First-principles data

r2SCAN run on inverse Heusler Fe2RuGe finished: formation energy = -0.1 eV/atom
r2SCAN run on potassium hexafluorovanadate(V) (KVF6) [R-3] finished: formation energy = -3.1 eV/atom
r2SCAN run on silicon oxide phosphate (Si5O(PO4)6) [R-3] finished: formation energy = -2.6 eV/atom
LDA run on Zn3WN4 [I-42m] finished: formation energy = -0.5 eV/atom
r2SCAN run on Y2AlNbO7 [Cm] finished: formation energy = -3.4 eV/atom
PBEsol run on TaBe2 [Fd-3m] finished: formation energy = -0.2 eV/atom
r2SCAN+rVV10 run on Lu2ZrSb2 [Pnma] finished: formation energy = -0.9 eV/atom
r2SCAN run on ZrRh [Cmcm] finished: formation energy = -0.9 eV/atom
r2SCAN run on ζ-divanadium pentoxide finished: formation energy = -2.4 eV/atom; vs experimental value: V2O5 (orthorhombic, Pmmn): formation enthalpy = -1558 kJ/mol, or -2.307 eV/atom (298 K)
r2SCAN run on Rb2Ba2O3 [I213] finished: formation energy = -2.0 eV/atom
r2SCAN+rVV10 run on Na3AgBi4 [P4/mmm] finished: formation energy = -0.2 eV/atom
r2SCAN run on AlB2P3O12 [C2] finished: formation energy = -2.6 eV/atom
r2SCAN+rVV10 run on Na5Ba2O [I-4m2] finished: formation energy = -0.7 eV/atom
r2SCAN run on PbIn2S4 [Pnma] finished: formation energy = -0.7 eV/atom
r2SCAN run on ScNi2Ga [Fm-3m] finished: formation energy = -0.6 eV/atom
r2SCAN+rVV10 run on barium tritelluride (BaTe3) [Cmcm] finished: formation energy = -0.9 eV/atom